a-HfO$_{2}$ with a Ni$_{3}$Zr metal gate / r²SCAN (remark: a learned potential made the glass) / work function Φ of the detached electrode: 3.715 eV / unrelaxed work of adhesion: 3.140 J m⁻²
film of niobium monoboride on AlGaAs$_{2}$(001) / r²SCAN with HSE06 band edges (remark: this method failed its lab check) / electron barrier height: 0.90 eV / hole barrier height: 0.84 eV
Ca$_{3}$SnO(110) covered by aluminum(110) / r²SCAN+rVV10 with HSE06 band edges (remark: this method failed a lab check: a barrier's change between two metals on one substrate) / electron barrier height: 0.58 eV / hole barrier height: -0.34 eV
Ni3Sn4 on O-terminated diamond(001) / r²SCAN with HSE06 band edges (remark: this method failed its lab check) / electron barrier height: 3.92 eV / hole barrier height: 1.37 eV
Si(111)/Er$_{3}$Si$_{5}$(0001) heterointerface with Al atoms occupying Si sites, 1.3×10¹⁴ per cm² / HSE (remark: a coarse k-mesh; an idealized interface; the same calculation in r2SCAN failed its lab check) / n-type SBH modulation by the interfacial dopant, relative to the undoped contact: 0.27 eV
a-AlSmO$_{3}$–indium arsenide interface / r²SCAN with hybrid band edges (remark: a learned potential made the glass; this method failed its lab check; 4f levels left out) / CBO (insulator relative to the semiconductor): 3.504 eV / VBO (barrier for holes): 2.487 eV
indium monoselenide (0001) [P-6m2] covered by PtSn(10-10) / r²SCAN+rVV10 with HSE06 band edges (remark: this method failed a lab check: a barrier's change between two metals on one substrate) / electron barrier height: -0.10 eV / hole barrier height: 1.20 eV
ruthenium(0001) on top of indium oxide (110) (bixbyite structure) / r²SCAN+rVV10 / equilibrium interface separation d$_{eq}$: 1.53 angstrom
copper aluminum ditelluride (001) with a zinc tin antimonide (100) overlayer, lattice match 2 / r²SCAN+rVV10 with HSE06 band edges (remark: not checked against measurements) / valence band offset (film relative to the substrate): 0.41 eV / conduction band offset (film relative to the substrate): -1.34 eV
monolayer BiOI on Ir(110) / r²SCAN+rVV10 with HSE06 band edges (remark: this method failed a lab check: a barrier's change between two contacts, against spectra) / hole barrier height: 2.504 eV
InGaAs$_{2}$(100) [zincblende (110)] with a hexagonal boron nitride (0001) overlayer / r²SCAN+rVV10 with HSE06 band edges / valence band offset (film relative to the substrate): -1.73 eV / conduction band offset (film relative to the substrate): 3.23 eV
a-ZrO$_{2}$ with a crystalline IrRe metal gate, interfacial oxygen 7 nm⁻² / r²SCAN (remark: a learned potential made the glass; this method failed its lab check) / effective workfunction Φ$_{eff}$: 5.487 eV